DFT results

Formula  Symmetry  Method  Result
wurtzite BeTe  -  HSE06 with spin-orbit coupling where it matters, averaged at 300 K, over all directions  average effective mass of holes with the HSE06 hybrid functional 0.38 m_e
AlBiO6PbTi(11-20)  R3m  DFT-r2SCAN  ionization potential (IP) 4.86 eV
TlFe(CO3)(SeO3)  P1  r2SCAN+U+rVV10  atomic volume 13.7 Å^3/atom
Fe4P2Th(201)  P4_2/mnm  DFT-r2SCAN  E_surf 1.64 J/m^2